Ba2Ge5Si in Amm2 by r²SCAN+rVV10 → density 5.50 g/cm³, energy above competing phases 103 meV/atom, cohesive energy 4.08 eV/atom, states at Fermi level 0.31 per eV per atom
HfZrF8 in P-4 by HSE06 → computed band gap 7.53 eV
ZrPdIn in P-62m by r²SCAN+rVV10 → density 9.00 g/cm³, energy above competing phases -23 meV/atom, cohesive energy 5.04 eV/atom, states at Fermi level 0.48 per eV per atom
Mg3SnO in Pm-3m by r²SCAN+rVV10 → density 4.24 g/cm³, energy above competing phases 195 meV/atom, cohesive energy 3.53 eV/atom, states at Fermi level 0.08 per eV per atom
Ba3GeO in Pm-3m by r2SCAN → density 5.35 g/cm³, energy above competing phases 37 meV/atom, cohesive energy 4.05 eV/atom, states at Fermi level 0.02 per eV per atom
Ba2MgTeO6 in Fm-3m by HSE06 → volume 13.4 Å³/atom
NaCu4P2 in R-3m by r²SCAN+rVV10 → density 5.46 g/cm³, energy above competing phases 37 meV/atom, cohesive energy 3.76 eV/atom, states at Fermi level 0.22 per eV per atom
Li2Pt3Al6 in P-3m1 by r2SCAN → width of the clear window above the lowest plasmon 0.00 eV, width of the hyperbolic range of photon energy 0.00 eV, chroma C* 73, lightness L* 89, redness a* -7, yellowness b* 73
SrPdGa3 in Cmcm by r2SCAN → width of the hyperbolic range of photon energy 0.00 eV, chroma C* 11, lightness L* 82, redness a* -1, yellowness b* 11, least plasma energy over polarisations 3.66 eV
NaLi3O in R3m by r2SCAN → phonon-limited resistivity at 300 K 12.0 μΩ cm
Y2WO6 in P212121 by r2SCAN → energy of formation -3.30 eV/atom; vs experiment: Y2WO6 (P2/c): formation enthalpy -2929 kJ/mol
Mg3NiAl3Si2 in P-62m by r2SCAN → density 3.02 g/cm³, energy above competing phases 51 meV/atom, cohesive energy 3.56 eV/atom, states at Fermi level 0.18 per eV per atom
NaUO3F in R3m by r²SCAN+rVV10 → energy of formation -3.15 eV/atom
AgPbCl3 in R3c by r²SCAN+rVV10 → density 5.17 g/cm³, energy above competing phases 51 meV/atom, cohesive energy 3.14 eV/atom
AlSbO4 in Cmmm by r2SCAN → volume 10.2 Å³/atom
RhAsS in P213 by r2SCAN → net moment 0.00 μB/atom